DFT results

Cu1 Ge2 Ir1 La1 (No. 119) by r2SCAN => nearest neighbours (Cu–Ge) 2.47 Å, nearest neighbours (Ir–Ge) 2.47 Å, nearest neighbours (La–Ge) 3.26 Å